bare W(110), reaction MoCp2H2 → MoH(C5H5)2* + H* (MoCp2H2 = bis(cyclopentadienyl)dihydridomolybdenum) at a full inhibitor layer of aniline (bound by aniline → C6H6N* + ½ H2; 2.0 per nm²), less one molecule per cell,, 1.48 nm² cell / r2SCAN+rVV10 (remark: an unconfirmed saddle) / reacting Mo-H distance at the transition state 2.27 Å / reacting H-W distance at the transition state 1.87 Å